Calculated properties

Al(CH3CH(CH2)CH3)3 adspecies on the (110) surface of Al/Ir-terminated IrAl by rev-vdW-DF2 (remark: this method missed its lab check) -> adsorption energy ΔE_ads (exothermic negative) -1.79 eV, formation energy with Al(s), CH4(g) and H2(g) as reference states 6.01 eV
adsorbate-free Co(0001), C atom (bonded to 3 H and C) of intact adsorbed EtOH, areal coverage of 1.19 per square nanometer by r2SCAN ΔSCF on r2SCAN+rVV10 geometries (remark: the hole is probably overscreened in this small cell) -> C 1s core-level binding energy relative to EF (calibrated against one experimental peak) 284.98 eV
interstitial H in a-InGaZnO4 at a reduced density of 5.24 g/cm³, simulation cell of 168 atoms, sample ID 8 by HSE06 (relaxed in HSE06) (remark: a learned potential made the glass; not checked against measurements; the RPA puts such levels lower in energy) -> Ec − E(+1/-1) between the ground-state sites of the two charge states (q = -1: hydride only) -0.79 eV, depth of the thermodynamic transition level ε(+1/-1) below the CBM, using the most stable site for each charge -0.58 eV
transition state for the abstraction channel leading to SiHI2 + CH4 in the gas-phase reaction of SiH2I2 with CH3, on the doublet potential energy surface by ωB97X-D3(BJ) -> r(Si–H) for the bond being broken 1.57 Å, Mayer bond order (MBO) of the Si–H bond being broken 0.75, forming C–H bond length 1.64 Å, Mayer's bond order for the nascent carbon-hydrogen bond 0.26
vitreous SiO2, one Ar atom, in the ring of 7 Si and 7 O forming one cell's limiting constriction, whose centre lies 2.2 Å from the nearest atom of the undistorted network, shortest contact 2.57 Å for Ar···O by transition-state theory on r2SCAN+rVV10 (remark: not checked against measurements; a learned potential made the glass; uncertain by an order of magnitude or more) -> log_10 of the 25 °C dilute-gas permeability through that cell, expressed in mol s⁻¹ m⁻¹ Pa⁻¹ -34.0, log_10 of the 200 °C dilute-gas permeability through that cell, expressed in mol s⁻¹ m⁻¹ Pa⁻¹ -26.7, log_10 of the 400 °C dilute-gas permeability through that cell, expressed in mol s⁻¹ m⁻¹ Pa⁻¹ -23.0, log_10 of the 900 °C dilute-gas permeability through that cell, expressed in mol s⁻¹ m⁻¹ Pa⁻¹ -19.2
Si(100)-(2×1):H,OH (one of each per dimer, OH at the same end of every dimer in a row), loss peak (mostly the O-H stretch of OH bonded to Si) in the infrared difference spectrum (after less before, reacting groups only, field normal to the surface, 20 cm-1 line width) of the step O-H* + Hf(NEtMe)4 → O-Hf(NEtMe)3* + HNEtMe, simulation cell of 1.2 nm² by r2SCAN+rVV10 (remark: not checked against measurements; this method's intensities are noisy on Si and Ge, and weak ones by twofold or more; the product may have lower forms) -> per-cell reduction in infrared intensity IIR, from peak height as a single-line equivalent 43 km/mol
amorphous indium-gallium oxide (3:1 In:Ga), In atom (bonded to 6 O; to 7 O without the defect; 3.25 Å from the defect) at an O vacancy holding one H (charge -1; as H on metal; the missing O was bonded to 2 In and 1 Ga; nearest metals In at 2.0 Å, In at 2.0 Å, In at 3.4 Å, In at 3.4 Å and In at 3.5 Å) by DFT (r2SCAN) (remark: such values missed their lab check, which had only other elements; a learned potential made the glass; metals trap two of the electrons, and in HSE06 such forms are almost never as stable as charge +1) -> ¹¹⁵In quadrupolar coupling constant C_Q 158 MHz, EFG asymmetry parameter η 0.54
*CH3NH → *CH3 + *NH on the Si-terminated (110) facet of Mo5Si3 by RPBE//rev-vdW-DF2 -> activation barrier relative to the adsorbed reactant 2.49 eV
a free-standing (100) film of 7 cation layers cut from tetragonal (P42/nmc) Hf0.5Zr0.5O2, indexed on a 3.6 × 3.6 × 5.2 Å cell, Hf and Zr in alternate planes, bare by one-shot HSE06 on r2SCAN+rVV10 orbitals and geometries (remark: not checked against measurements; the film left that phase as it relaxed, and what it became depends on the search; the k-mesh can miss a band edge) -> two-surface average ionization energy (IE) 6.43 eV, Eea averaged over the two sides 1.40 eV, computed electronic band gap (counting any surface states) 5.0 eV
isolated slab with 6 metal-atom layers built from bulk antipolar Pbca ZrO2 in the (100) orientation, hkl for a 10.1 × 5.3 × 5.1 Å cell, ε_biax = -1.5%, bare by LDA on r2SCAN+rVV10 geometries (remark: not checked against measurements) -> E_surf (mean of both faces, relative to the equally strained crystal) 2.0 J m-2, energy relative to the unstrained bulk monoclinic (P21/c) phase 572.7 meV per cation, energy of the bulk counterpart under the same strain above the strain-free bulk P21/c phase 21.0 meV per cation, abs. face-to-face vacuum-level offset 0.00 eV
bromine–niobium neutral-atom pair in isolation, lowest state found, φ defined by V(r) = (Z_1Z_2e²/4πε_0r)φ(r) by scalar-relativistic r2SCAN (remark: not checked against measurements) -> screening function φ(1.3 Å) 0.00324, screening function φ(1.4 Å) 0.00222, screening function φ(1.5 Å) 0.00148, screening function φ(1.6 Å) 0.000938, screening function φ(1.8 Å) 0.000229, screening function φ(2 Å) -0.000171
amorphous indium-zinc oxide (5:1 In:Zn), O atom (bonded to 3 In and 1 Zn; 3.01 Å from the defect) at an O vacancy (charge 0; the missing O was bonded to 3 In; nearest metals In at 1.9 Å, In at 2.5 Å, In at 2.5 Å, In at 3.1 Å and In at 3.3 Å) by HSE06 on r2SCAN geometries (remark: such values missed their lab check; a learned potential made the glass; it may ionize in a larger cell) -> C_Q (e²qQ/h) of ¹⁷O -2.87 MHz
zinc-blende BP, Sn_{B} defect, in the q = +1 charge state by DFT (r2SCAN) -> Sn off-site displacement Δr 0.00 Å
gaseous Mo(CO)4(NMe3), name: tetracarbonyl(trimethylamine)molybdenum by PBE0-D3(BJ)//ωB97X-D3(BJ) (remark: not checked against measurements) -> first vertical ionization energy 7.47 eV, adiabatic IP (cation undergoes rearrangement) 7.16 eV, vertical EA 0.85 eV, electron affinity E(optimized neutral) − E(optimized anion) 1.14 eV, anion VDE 1.46 eV
the aqueous cleavage of the Si-O bond of SiF3-OB(OH)2 (a cluster model of borosilicate glass) by OH⁻, 3 further explicit waters, etchant at 1 mol/L, associative path by r2SCAN-D4/SMD//B3LYP-D4 (remark: this method missed its lab check) -> free energy of activation ΔG_act (25 °C, max. rise from reactants or any prior minimum) 49.6 kJ/mol, log10 of the reaction rate per bond in 1/s from the Eyring equation at 25 °C with 1 M etchant 4.1
gas-phase reaction SiCl(CH3)3 + cyclo[NHSiH2NHSiH2] → Si(CH3)3(cyclo[NSiH2NHSiH2]) + HCl, second reactant: a molecular model of a silazane ring of two Si; surface modeled: silicon nitride by ωB97M-V//ωB97X-D3(BJ) (remark: not checked against measurements; a structure keeps a stray imaginary mode) -> enthalpy of activation at 298 K (singlet pathway, from separated reactants) 105.6 kJ/mol
first intermediate in the aqueous cleavage of the Si-N bond of Si(NH2)3-NHSiH3 (a cluster model of silicon nitride) by NH2OH (by its O), 3 further explicit waters, etchant at 1 mol/L, associative path; at this point: adduct by B3LYP-D4/C-PCM -> d(Si–N) for the bond to the leaving group 1.742 Å, length of the new Si-O bond 1.766 Å, ∠(new bond, bond to LG) 95 °
gaseous GeEt, name: ethylgermanium by r2SCAN-D4//ωB97X-D3(BJ) (remark: not checked against measurements) -> first vertical ionization energy 7.10 eV, IP_ad 6.90 eV, vertical EA 0.98 eV, electron affinity E(optimized neutral) − E(optimized anion) 1.03 eV, anion VDE 1.07 eV
substitutional fluorine impurity (F_O) in an amorphous oxide of In and Ga in the atomic ratio 1:1, O site, d(O–Ga) = 1.82, 2.01 Å and d(O–In) = 2.16, 2.20 Å in the pristine structure by DD-PBE0 (remark: a learned potential made the glass; not checked against measurements; one site in one model) -> Ec − ε(+1/-1) -0.64 eV
hydrogenated amorphous silicon carbonitride (SiCN:H) with 39% H (modelled as Si36N22C28H54), reaction Si-CH3 + HCl → Si-Cl + CH4 of one molecule with one Si-CH3 bond, at one 1.87 Å bond picked as typical, with the attacked Si bonded to 1 H and 3 C, and the leaving C to 3 H and 1 Si at angles of 105°, 113° and 114° to the bond by transition-state theory on r2SCAN+rVV10 (remark: not checked against measurements; the glass is a bond-switching model; the highest of 2 saddles; a higher saddle may lie on the way; no tunnelling or back reaction) -> log10 of the pre-exponential factor in s⁻¹ at 900 °C, including the zero-point contribution 13.2
GaN (space group P63mc, No. 186), As_N at a c-type screw threading dislocation, screw dislocation, b = [0001], line parallel to b, lowest-energy core configuration found, 1 defect per 10.4 Å of dislocation length by HSE06 on r2SCAN geometries (remark: the same calculation in r2SCAN missed its lab check in Si) -> Eb to the dislocation (Eb > 0 attractive), EF − E_VBM = 1.36 eV 3.99 eV, Eb to the dislocation (Eb > 0 attractive), EF − E_VBM = 3.07 eV 3.21 eV
solid Al2O3 (space group R-3c), etch reaction 1/2 Al2O3(s) + 3 HCl(g) + TMEDA(g) → AlCl3(TMEDA)(g) + 1.5 H2O(g) (TMEDA = tetramethylethylenediamine) by RPBE//r2SCAN+rVV10 (remark: only r2SCAN+rVV10 has a lab check's verdict) -> overall energy of reaction per atom etched -0.42 eV
InSb, P_{In} defect by hybrid DFT (HSE06) -> dNN(P–Sb) at q = +2 2.64 Å, magnitude of the P displacement from its lattice site for defect charge +2 0.00 Å
in-layer H interstitial in free-standing InSe monolayer by rev-vdW-DF2 -> preferred charge state when the Fermi level lies at the middle of the band gap 1 e